First-principles data

monoclinic HfO$_{2}$ (P21/c), 25% Zr on cation sites, with adjacent dopant planes stacked along the polar phase's c axis, Hf$_{24}$Zr$_{8}$O$_{64}$ periodic cell, no epitaxial constraint, relaxed lattice by r²SCAN → shortest edge of the pseudocubic cell 5.123 Å, middle edge of the pseudocubic cell 5.193 Å, longest edge of the pseudocubic cell 5.303 Å
Ba:ZrO$_{2}$ in the antipolar Pbca phase, 3.12 cation% Ba, with compensating V_O on 1.56% of O sites, ε$_{xx}$ = ε$_{yy}$ = +3% referred to the polar phase's (001) plane, this phase's own lowest-energy orientation, one SQS realization, Zr$_{31}$BaO$_{63}$ by GGA-PBEsol (remark: not checked against measurements) → shortest edge of the pseudocubic cell 4.913 Å, middle edge of the pseudocubic cell 5.204 Å, longest edge of the pseudocubic cell 5.434 Å
vacancy-compensated Gd-doped ZrO$_{2}$ (monoclinic, P21/c) with 6.25% Gd on cation sites and 1.56% vacancies on O sites, ε$_{xx}$ = ε$_{yy}$ = +1% referred to the polar phase's (111) plane, this phase's own lowest-energy orientation, one SQS realization, Zr$_{30}$Gd$_{2}$O$_{63}$ by r²SCAN (remark: not checked against measurements) → shortest edge of the pseudocubic cell 5.006 Å, middle edge of the pseudocubic cell 5.146 Å, longest edge of the pseudocubic cell 5.340 Å
m-phase ZrO$_{2}$ (P21/c) containing lanthanum at 6.25% and tantalum at 6.25% of all cations, fully relaxed Zr$_{28}$La$_{2}$Ta$_{2}$O$_{64}$ supercell, one special quasi-random structure by HSE (remark: not checked against measurements) → shortest edge of the pseudocubic cell 5.182 Å, middle edge of the pseudocubic cell 5.216 Å, longest edge of the pseudocubic cell 5.362 Å
m-phase HfO$_{2}$ (P21/c) containing aluminum at 6.25% and tantalum at 6.25% of all cations, ε$_{xx}$ = ε$_{yy}$ = 0% referred to the polar phase's (001) plane, this phase's own lowest-energy orientation, one SQS realization, Hf$_{28}$Al$_{2}$Ta$_{2}$O$_{64}$ by r²SCAN+rVV10 (remark: not checked against measurements) → shortest edge of the pseudocubic cell 4.979 Å, middle edge of the pseudocubic cell 5.219 Å, longest edge of the pseudocubic cell 5.233 Å
antipolar orthorhombic (Pbca) HfO2 with Ca on 3.12% of the cation sites and compensating vacancies on 1.56% of the O sites, clamped to the polar phase's (001) plane at 0% biaxial strain, in its own lowest orientation, one quasi-random Hf31CaO63 cell by DFT-LDA (remark: not checked against measurements) → shortest edge of the pseudocubic cell 4.981 Å, middle edge of the pseudocubic cell 5.011 Å, longest edge of the pseudocubic cell 5.185 Å
vacancy-compensated Sr-doped Hf$_{0.5}$Zr$_{0.5}$O$_{2}$ (monoclinic, P21/c) with 3.12% Sr on cation sites and 1.56% vacancies on O sites, ε$_{xx}$ = ε$_{yy}$ = -1% referred to the polar phase's (001) plane, this phase's own lowest-energy orientation, one SQS realization, Zr$_{16}$Hf$_{15}$SrO$_{63}$ by GGA-PBEsol (remark: not checked against measurements) → shortest edge of the pseudocubic cell 4.990 Å, middle edge of the pseudocubic cell 5.200 Å, longest edge of the pseudocubic cell 5.327 Å
Ga-doped polar orthorhombic Hf$_{0.5}$Zr$_{0.5}$O$_{2}$ (Pca2₁) with Ga on 6.25% of cation sites and charge-compensating vacancies on 1.56% of O sites, ε$_{xx}$ = ε$_{yy}$ = -1% referred to the polar phase's (001) plane, this phase's own lowest-energy orientation, one SQS realization, Hf$_{15}$Zr$_{15}$Ga$_{2}$O$_{63}$ by DFT-LDA (remark: not checked against measurements) → shortest edge of the pseudocubic cell 4.936 Å, middle edge of the pseudocubic cell 5.046 Å, longest edge of the pseudocubic cell 5.133 Å